DFT results

Formula & Symmetry & Method & Shear modulus μ [GPa] & Young's modulus of elasticity [GPa] \\
\hline
Th$_{2}$HfNbSb$_{2}$ & Immm & r2SCAN meta-GGA & 43 & 113 \\
Fe2Si2O7 & Aea2 & r2SCAN+U & 20 & 52 \\
Mg2NiSn & P63/mmc & r2SCAN meta-GGA & 43 & 108 \\
Cu$_{6}$Ni$_{2}$Al$_{3}$GeS$_{12}$ & I$\bar{4}$ & r2SCAN meta-GGA & 31 & 84 \\
TaFe$_{3}$ & Cmcm & r2SCAN meta-GGA & 81 & 213 \\
ordered MnCo$_{2}$Sb$_{0.5}$As$_{0.5}$ & P4/mmm & r2SCAN meta-GGA & 86 & 224 \\
Ca$_{3}$Si$_{4}$ & P6$_{3}$/m & r2SCAN meta-GGA & 44 & 107 \\
LuFe & Cmcm & r2SCAN meta-GGA & 34 & 87 \\